DFT results

At the DFT-PBE level, InGaAl2Sb4 (Cm) shows a mean distance from Al to its 4 nearest neighbours of 2.709 Å. According to MACE-MPA-0+D3(BJ) (machine-learned potential), Cu3In2AlO6 (C2/m) has a lowest optical phonon at the zone centre (negative if imaginary) of 69.14 cm⁻¹. According to PET-OMat-S (machine-learned potential), the (11-20) surface of NiAs-type CrTe (P63/mmc) (4.1 Å film) has a surface energy of 0.21 J/m². According to DFT-PBE, diamond-cubic Ge (Fd-3m) has a lattice constant a of 5.761 Å. Experimentally, Ge (Fd-3m) has a = 5.657 Å (diamond).